Calculations on an arsenic-on-silicon substitution (next to 3 Ru, 4 Sc and 2 Ti) in Sc2TiRu3Si3 (Cm) (1 in 9) with GGA-PBEsol (remark: doubtful: it relaxed to a cell whose proportions differ from the given one's by over 8%) yield a density of states within about 0.4 eV of the Fermi level of 0.433 states/eV per atom.
With vdW-DF3-opt2, we obtain for Ti8N3O (C2/m) a density of states within about 0.4 eV of the Fermi level of 0.768 states/eV per atom.
With GGA-PBEsol, we obtain for a cadmium-on-tin substitution in Ga5AlSn (P4/mmm) (1 in 4) a density of states within about 0.4 eV of the Fermi level of 0.389 states/eV per atom.
With LAK, we obtain for HfTiGe (P4/nmm) a density of states within about 0.4 eV of the Fermi level of 0.705 states/eV per atom.
Calculations on Mg2Fe3Sn (R-3m) with GGA-PBEsol yield a density of states within about 0.4 eV of the Fermi level of 0.879 states/eV per atom, a spin polarisation near the Fermi level of -47.50 % and a largest spin moment on one atom of 2.128 μB.
With GGA-PBEsol, we obtain for VMo7 (R-3m) a density of states within about 0.4 eV of the Fermi level of 0.569 states/eV per atom.
With GGA-PBEsol, we obtain for HfNi2Si2 (I4/mmm) a density of states within about 0.4 eV of the Fermi level of 0.564 states/eV per atom.
Calculations on Sn substituting for Al (next to 6 Al and 6 Ga) in Ga2Al3 (R-3m) (1 in 21) with HSE yield a density of states within about 0.4 eV of the Fermi level of 0.334 states/eV per atom.